First-principles data

crystal, case, method, remark, C_Q (e²qQ/h) of ¹⁷O [MHz]
"amorphous multicomponent oxide with In, Ga and Zn cations in a mole ratio of 1:1:4", "O atom (bonded to 1 In, 1 Ga and 1 Zn; 3.84 Å from the defect) at an O vacancy with one H 2.1 Å away (charge -1; as H on metal; the missing O was bonded to 1 Ga and 2 Zn; the metals nearest to the vacant site are Ga at 1.5 Å, Zn at 1.6 Å, Zn at 1.9 Å, Ga at 3.3 Å and Zn at 3.4 Å)", HSE06 on r2SCAN geometries, "such values missed their lab check; a learned potential made the glass; it may ionize in a larger cell; metals trap two of the electrons, and in HSE06 such forms are almost never as stable as charge +1", 5.45